DFT results

We ran r2SCAN + Boltzmann transport with a constant mean free path on IrGa₂ (Cmcm) (geometry optimized at the r²SCAN level, axis convention a < c < b) (remark: not checked against measurements) and found that its transverse orbital magnetoresistance ratio averaged over three axes for field times mean free path of 100 T nm is 0.59 %, its transverse orbital magnetoresistance ratio averaged over three axes for field times mean free path of 1000 T nm is 24 %, its longitudinal orbital magnetoresistance Δρ/ρ at Bℓ = 100 T nm, averaged over three axes is 0.23 % and its longitudinal orbital magnetoresistance Δρ/ρ at Bℓ = 1000 T nm, averaged over three axes is 8.0 %.

We ran LAK + Boltzmann transport with a constant mean free path on La4Rh3 (I-43d) (r2SCAN structure) (remark: not checked against measurements) and found that its transverse orbital magnetoresistance ratio averaged over three axes for field times mean free path of 100 T nm is 2.6 %, its transverse orbital magnetoresistance ratio averaged over three axes for field times mean free path of 1000 T nm is 62 %, its longitudinal orbital magnetoresistance Δρ/ρ at Bℓ = 100 T nm, averaged over three axes is 1.4 % and its longitudinal orbital magnetoresistance Δρ/ρ at Bℓ = 1000 T nm, averaged over three axes is 14 %.

We ran r2SCAN + Boltzmann transport with a constant mean free path on Y₂CoGa₈ (P4/mmm) (crystal structure from r2SCAN) (remark: not checked against measurements) and found that its transverse orbital magnetoresistance ratio averaged over three axes for field times mean free path of 100 T nm is 2.7 %, its transverse orbital magnetoresistance ratio averaged over three axes for field times mean free path of 1000 T nm is 58 %, its longitudinal orbital magnetoresistance Δρ/ρ at Bℓ = 100 T nm, averaged over three axes is 1.3 % and its longitudinal orbital magnetoresistance Δρ/ρ at Bℓ = 1000 T nm, averaged over three axes is 18 %.

We ran HSE06 + Boltzmann transport with a constant mean free path on PtPb (P6₃/mmc) (crystal structure from r2SCAN) (remark: not checked against measurements) and found that its transverse orbital magnetoresistance ratio averaged over three axes for field times mean free path of 100 T nm is 0.64 %, its transverse orbital magnetoresistance ratio averaged over three axes for field times mean free path of 1000 T nm is 22 %, its longitudinal orbital magnetoresistance Δρ/ρ at Bℓ = 100 T nm, averaged over three axes is 0.45 % and its longitudinal orbital magnetoresistance Δρ/ρ at Bℓ = 1000 T nm, averaged over three axes is 14 %.

When La5Pb3P (P63/mcm) (r2SCAN structure) is calculated with r2SCAN with spin–orbit coupling + Boltzmann transport with a constant mean free path (remark: not checked against measurements; its Fermi surface is small, so slight doping could change this greatly), the transverse orbital magnetoresistance ratio averaged over three axes for field times mean free path of 100 T nm is 6.7 %, the transverse orbital magnetoresistance ratio averaged over three axes for field times mean free path of 1000 T nm is 190 %, the longitudinal orbital magnetoresistance Δρ/ρ at Bℓ = 100 T nm, averaged over three axes is 1.6 % and the longitudinal orbital magnetoresistance Δρ/ρ at Bℓ = 1000 T nm, averaged over three axes is 17 %.

We ran HSE06 + Boltzmann transport with a constant mean free path on Lu6MoSb2 (P-62m) (r2SCAN structure) (remark: not checked against measurements; without dispersion, so weakly bound layers or chains may lie too far apart) and found that its transverse orbital magnetoresistance ratio averaged over three axes for field times mean free path of 100 T nm is 5.3 %, its transverse orbital magnetoresistance ratio averaged over three axes for field times mean free path of 1000 T nm is 210 %, its longitudinal orbital magnetoresistance Δρ/ρ at Bℓ = 100 T nm, averaged over three axes is 2.0 % and its longitudinal orbital magnetoresistance Δρ/ρ at Bℓ = 1000 T nm, averaged over three axes is 30 %.

We ran r2SCAN with spin–orbit coupling + Boltzmann transport with a constant mean free path on YRu₃B₂ (P6/mmm) (crystal structure from r2SCAN) (remark: not checked against measurements) and found that its transverse orbital magnetoresistance ratio averaged over three axes for field times mean free path of 100 T nm is 1.6 %, its transverse orbital magnetoresistance ratio averaged over three axes for field times mean free path of 1000 T nm is 38 %, its longitudinal orbital magnetoresistance Δρ/ρ at Bℓ = 100 T nm, averaged over three axes is 0.70 % and its longitudinal orbital magnetoresistance Δρ/ρ at Bℓ = 1000 T nm, averaged over three axes is 15 %.

When CaAu2Si2 (I4/mmm) (r2SCAN structure) is calculated with r2SCAN + Boltzmann transport with a constant mean free path (remark: not checked against measurements), the transverse orbital magnetoresistance ratio averaged over three axes for field times mean free path of 100 T nm is 0.57 %, the transverse orbital magnetoresistance ratio averaged over three axes for field times mean free path of 1000 T nm is 19 %, the longitudinal orbital magnetoresistance Δρ/ρ at Bℓ = 100 T nm, averaged over three axes is 0.25 % and the longitudinal orbital magnetoresistance Δρ/ρ at Bℓ = 1000 T nm, averaged over three axes is 11 %.

We ran PBEsol + Boltzmann transport with a constant mean free path on SnTaS₂ (P6₃/mmc) (crystal structure from r2SCAN) (remark: not checked against measurements) and found that its transverse orbital magnetoresistance ratio averaged over three axes for field times mean free path of 100 T nm is 1.6 %, its transverse orbital magnetoresistance ratio averaged over three axes for field times mean free path of 1000 T nm is 22 %, its longitudinal orbital magnetoresistance Δρ/ρ at Bℓ = 100 T nm, averaged over three axes is 0.74 % and its longitudinal orbital magnetoresistance Δρ/ρ at Bℓ = 1000 T nm, averaged over three axes is 5.4 %.

When Zr₄NiP (P4/mcc) (crystal structure from r2SCAN) is calculated with HSE06 + Boltzmann transport with a constant mean free path (remark: not checked against measurements), the transverse orbital magnetoresistance ratio averaged over three axes for field times mean free path of 100 T nm is 4.9 %, the transverse orbital magnetoresistance ratio averaged over three axes for field times mean free path of 1000 T nm is 110 %, the longitudinal orbital magnetoresistance Δρ/ρ at Bℓ = 100 T nm, averaged over three axes is 2.1 % and the longitudinal orbital magnetoresistance Δρ/ρ at Bℓ = 1000 T nm, averaged over three axes is 31 %.

We ran r2SCAN + Boltzmann transport with a constant mean free path on YPt2B (P6222) (r2SCAN structure) (remark: not checked against measurements) and found that its transverse orbital magnetoresistance ratio averaged over three axes for field times mean free path of 100 T nm is 2.4 %, its transverse orbital magnetoresistance ratio averaged over three axes for field times mean free path of 1000 T nm is 87 %, its longitudinal orbital magnetoresistance Δρ/ρ at Bℓ = 100 T nm, averaged over three axes is 0.68 % and its longitudinal orbital magnetoresistance Δρ/ρ at Bℓ = 1000 T nm, averaged over three axes is 13 %.

We ran HSE06 + Boltzmann transport with a constant mean free path on LaPd (Cmcm) (geometry optimized at the r²SCAN level, axis convention a < c < b) (remark: not checked against measurements) and found that its transverse orbital magnetoresistance ratio averaged over three axes for field times mean free path of 100 T nm is 1.2 %, its transverse orbital magnetoresistance ratio averaged over three axes for field times mean free path of 1000 T nm is 28 %, its longitudinal orbital magnetoresistance Δρ/ρ at Bℓ = 100 T nm, averaged over three axes is 0.67 % and its longitudinal orbital magnetoresistance Δρ/ρ at Bℓ = 1000 T nm, averaged over three axes is 18 %.

When CuPtAsS₂ (Cmc2₁) (geometry optimized at the r²SCAN level, axis convention a < c < b) is calculated with PBEsol + Boltzmann transport with a constant mean free path (remark: not checked against measurements; its Fermi surface is small, so slight doping could change this greatly; it has a gap, or nearly one, in some functional, so may be no metal), the transverse orbital magnetoresistance ratio averaged over three axes for field times mean free path of 100 T nm is 1.8 %, the transverse orbital magnetoresistance ratio averaged over three axes for field times mean free path of 1000 T nm is 140 %, the longitudinal orbital magnetoresistance Δρ/ρ at Bℓ = 100 T nm, averaged over three axes is 0.061 % and the longitudinal orbital magnetoresistance Δρ/ρ at Bℓ = 1000 T nm, averaged over three axes is 1.1 %.

We ran r2SCAN + Boltzmann transport with a constant mean free path on LuMo₆Se₈ (R-3) (crystal structure from r2SCAN) (remark: not checked against measurements) and found that its transverse orbital magnetoresistance ratio averaged over three axes for field times mean free path of 100 T nm is 1.6 %, its transverse orbital magnetoresistance ratio averaged over three axes for field times mean free path of 1000 T nm is 41 %, its longitudinal orbital magnetoresistance Δρ/ρ at Bℓ = 100 T nm, averaged over three axes is 0.74 % and its longitudinal orbital magnetoresistance Δρ/ρ at Bℓ = 1000 T nm, averaged over three axes is 26 %.

When RhBe (Pm-3m) (r2SCAN structure) is calculated with r2SCAN + Boltzmann transport with a constant mean free path (remark: not checked against measurements), the transverse orbital magnetoresistance ratio averaged over three axes for field times mean free path of 100 T nm is 0.22 %, the transverse orbital magnetoresistance ratio averaged over three axes for field times mean free path of 1000 T nm is 10 %, the longitudinal orbital magnetoresistance Δρ/ρ at Bℓ = 100 T nm, averaged over three axes is 0.052 % and the longitudinal orbital magnetoresistance Δρ/ρ at Bℓ = 1000 T nm, averaged over three axes is 1.7 %.

We ran r2SCAN + Boltzmann transport with a constant mean free path on A15 Mo₃Ge (crystal structure from r2SCAN) (remark: not checked against measurements) and found that its transverse orbital magnetoresistance ratio averaged over three axes for field times mean free path of 100 T nm is 2.2 %, its transverse orbital magnetoresistance ratio averaged over three axes for field times mean free path of 1000 T nm is 38 %, its longitudinal orbital magnetoresistance Δρ/ρ at Bℓ = 100 T nm, averaged over three axes is 0.33 % and its longitudinal orbital magnetoresistance Δρ/ρ at Bℓ = 1000 T nm, averaged over three axes is 3.2 %.